formula; space group; system; functional; remark; result
GaF3(01-12) at its fivefold site; -; top Ga atom (originally bonded to 5 F) carrying 1 CH3 (the surface has 1 F fewer), 2.01 nm² cell; r²SCAN+rVV10; a state may be metastable; "Ga Bader charge 1.89 e; total Bader charge of the ligands -0.28 e; outward atomic displacement of Ga 0.48 Å; minimum Ga-surface bond length 1.95 Å; number of surface bonds retained by the Ga atom 5"
zinc-blende InP; F-43m; interstitial Al; r²SCAN+rVV10 with HSE06 band edges; a lower state may be missing; "maximum stable charge state 3 e; lowest stable net charge 0.00 e"